First-principles data

SbNS [No. 14] by DFT-HSE06 => computed bandgap energy 1.94 eV
Sc₂TiCo₃ [No. 65] by DFT-r2SCAN => Im ε_inter at ħω = 0.5 eV 12, Im ε_inter at ħω = 0.75 eV 6.5, Im ε_inter at ħω = 1 eV 11, Im ε_inter at ħω = 1.25 eV 14, Im ε_inter at ħω = 1.5 eV 15, Im ε_inter at ħω = 2 eV 18
CaLa₂Pt [No. 63] by DFT-r2SCAN => ratio of absorption cross-section to particle volume for a small sphere suspended in water at wavelengths of 400 to 700 nm 30 μm²/μm³, ratio of absorption cross-section to particle volume for a small sphere suspended in water at wavelengths of 700 to 1350 nm 5.0 μm²/μm³
C₂₂H₁₆AgN₂O₈S₈ [No. 2] by r2SCAN+rVV10 => PDOS(E_F) of silver 4d orbitals per eV per atom of Ag 0.00, PDOS(E_F) of carbon 2p orbitals per eV per atom of C 0.053, PDOS(E_F) of oxygen 2p orbitals per eV per atom of O 0.034, PDOS(E_F) of nitrogen 2p orbitals per eV per atom of N 0.00, PDOS(E_F) of hydrogen 1s orbitals per eV per atom of H 0.001, PDOS(E_F) of sulfur 3p orbitals per eV per atom of S 0.22
Ba₂Mg₃In₄Ga [No. 115] by DFT-r2SCAN => rigidity modulus 20.3 GPa, Young modulus 51.5 GPa, Poisson's ratio (μ) 0.27, D_calc 5.09 g/cc, bulk modulus of elasticity 36.7 GPa, A_U 0.24
SrIrF₆·2H₂O [No. 14] by DFT-r2SCAN => μ_0M 0.072 T
La₂Ru₂Ga₃ [No. 2] by DFT-r2SCAN => closest Ru–Ga contact distance 2.54 Å, closest La–Ru contact distance 2.81 Å
BaPd₂Bi₂ [No. 11] by r2SCAN+rVV10 => V_zz at the Ba nucleus 2.17 ×10²¹ V/m², EFG asymmetry parameter η at the Ba site 0.50, modulus of the barium nuclear quadrupole coupling e²Qq/h 12.4 MHz, maximum barium nuclear quadrupole resonance (NQR) frequency 6.43 MHz
CaY₄Au₅ [No. 123] by DFT-r2SCAN => density of electronic states at ε_F 0.55 per eV per atom
Sc₉GaAl₂ [No. 123] by DFT-r2SCAN => ⟨V_Bader⟩(Sc) 15.9 Å^3, ⟨V_Bader⟩(Ga) 35.1 Å^3, ⟨V_Bader⟩(Al) 36.6 Å^3
HfTaNb6 [Amm2] by DFT-r2SCAN => real permittivity ε′ at 633 nm -6.6, ε_2 at 633 nm 13
Ni₂RhSi₄ [No. 166] by DFT-r2SCAN => C11 254 GPa, C12 174 GPa, C13 97.2 GPa, C33 364 GPa, C44 104 GPa, C14 18.2 GPa
CaRhZn2Ga [Imm2] by DFT-r2SCAN => PDOS(E_F) of calcium 3d orbitals per eV per atom of Ca 0.48, PDOS(E_F) of rhodium 4d orbitals per eV per atom of Rh 0.64, PDOS(E_F) of zinc 3d orbitals per eV per atom of Zn 0.016, PDOS(E_F) of gallium 4s orbitals per eV per atom of Ga 0.044, PDOS(E_F) of gallium 4p orbitals per eV per atom of Ga 0.60
SrIn(BF4)F2 [P1] by r2SCAN+rVV10 shifted to the HSE06 gap => n(0) 1.57, ε_∞ 2.48, index of refraction at 589 nm 1.61, double refraction at long wavelengths 0.041, birefringence at a wavelength of 589 nm 0.059, ν_d 21
NaPuSn₂Br₈ [No. 2] by r2SCAN+rVV10 => closest Sn–Br contact distance 2.78 Å, closest Pu–Br contact distance 2.86 Å, closest Na–Br contact distance 2.91 Å
TaNb₂Au [No. 65] by DFT-r2SCAN => bandwidth of hyperbolic dispersion 0.00 eV, mean imaginary part of the interband dielectric function from 800 to 2500 nm 53